| Compound | Symmetry | System | expt. | Method | Calculated E<sub>gap</sub> [eV] |
|---|---|---|---|---|---|
| monoclinic ordered WS<sub>1.75</sub>Te<sub>0.25</sub> | Cm, #8 | - | - | HSE06@PBE | 1.33 |
| rhombohedral Sn<sub>2</sub>ZnCuO<sub>6</sub> | R3, #146 | at 4 GPa | - | GGA-PBE | 0.00 |
| insoluble anhydrite (CaSO<sub>4</sub>) | - | - | - | mBJ | 8.35 |
| GaInO3 | R3 | - | GaInO3 (β-Ga2O3 type, C2/m): band gap 3.3 eV (approximate) | r2SCANh | 3.14 |